Formula	System	Method	Remark	Result
gaseous IrCl(OH)	name: chloro(hydroxo)iridium	G0W0@ωB97X-D3(BJ)//ωB97X-D3(BJ)	not checked against measurements	binding energy of occupied level 13, counted from the highest, with levels of like energy grouped 13.9 eV; binding energy of occupied level 14, counted from the highest, with levels of like energy grouped 14.6 eV; binding energy of occupied level 15, counted from the highest, with levels of like energy grouped 14.9 eV; binding energy of occupied level 16, counted from the highest, with levels of like energy grouped 17.8 eV; binding energy of occupied level 17, counted from the highest, with levels of like energy grouped 18.2 eV; binding energy of occupied level 18, counted from the highest, with levels of like energy grouped 24.9 eV
gaseous Ir(iPr-amd)	name: (N,N'-diisopropylacetamidinato)iridium	G0W0@ωB97X-D3(BJ)//ωB97X-D3(BJ)	not checked against measurements	binding energy of occupied level 13, counted from the highest, with levels of like energy grouped 14.3 eV; binding energy of occupied level 14, counted from the highest, with levels of like energy grouped 14.7 eV; binding energy of occupied level 15, counted from the highest, with levels of like energy grouped 15.2 eV; binding energy of occupied level 16, counted from the highest, with levels of like energy grouped 16.3 eV; binding energy of occupied level 17, counted from the highest, with levels of like energy grouped 16.8 eV; binding energy of occupied level 18, counted from the highest, with levels of like energy grouped 17.6 eV
gaseous Sb(CF3)	name: (trifluoromethyl)antimony	G0W0@ωB97X-D3(BJ)//ωB97X-D3(BJ)	not checked against measurements	binding energy of occupied level 13, counted from the highest, with levels of like energy grouped 37.8 eV; binding energy of occupied level 14, counted from the highest, with levels of like energy grouped 40.4 eV
gaseous ReOCl	name: chlorooxorhenium	G0W0@ωB97X-D3(BJ)//ωB97X-D3(BJ)	not checked against measurements	binding energy of occupied level 13, counted from the highest, with levels of like energy grouped 25.4 eV; binding energy of occupied level 14, counted from the highest, with levels of like energy grouped 29.4 eV
gaseous PhEt	name: ethylbenzene	G0W0@ωB97X-D3(BJ)//ωB97X-D3(BJ)	-	binding energy of occupied level 13, counted from the highest, with levels of like energy grouped 19.6 eV
gaseous Cu(NMe2)2	name: bis(dimethylamido)copper	G0W0@ωB97X-D3(BJ)//ωB97X-D3(BJ)	not checked against measurements	binding energy of occupied level 13, counted from the highest, with levels of like energy grouped 12.9 eV; binding energy of occupied level 14, counted from the highest, with levels of like energy grouped 12.9 eV; binding energy of occupied level 15, counted from the highest, with levels of like energy grouped 13.5 eV; binding energy of occupied level 16, counted from the highest, with levels of like energy grouped 14.8 eV; binding energy of occupied level 17, counted from the highest, with levels of like energy grouped 14.9 eV; binding energy of occupied level 18, counted from the highest, with levels of like energy grouped 15.1 eV
gaseous Cu(OH)2	name: dihydroxocopper	G0W0@ωB97X-D3(BJ)//ωB97X-D3(BJ)	not checked against measurements	binding energy of occupied level 13, counted from the highest, with levels of like energy grouped 15.0 eV; binding energy of occupied level 14, counted from the highest, with levels of like energy grouped 16.2 eV; binding energy of occupied level 15, counted from the highest, with levels of like energy grouped 17.4 eV; binding energy of occupied level 16, counted from the highest, with levels of like energy grouped 30.1 eV; binding energy of occupied level 17, counted from the highest, with levels of like energy grouped 30.6 eV
gaseous Rh(thd)(CO)2	name: dicarbonyl(2,2,6,6-tetramethyl-3,5-heptanedionato)rhodium	G0W0@ωB97X-D3(BJ)//ωB97X-D3(BJ)	not checked against measurements	binding energy of occupied level 13, counted from the highest, with levels of like energy grouped 13.3 eV; binding energy of occupied level 14, counted from the highest, with levels of like energy grouped 13.7 eV; binding energy of occupied level 15, counted from the highest, with levels of like energy grouped 13.7 eV; binding energy of occupied level 16, counted from the highest, with levels of like energy grouped 14.1 eV; binding energy of occupied level 17, counted from the highest, with levels of like energy grouped 14.2 eV; binding energy of occupied level 18, counted from the highest, with levels of like energy grouped 14.4 eV